Simulation summary

tetragonal Zr4IrCu (P4/mmm) | r2SCAN meta-GGA | volume 19 Å³ per atom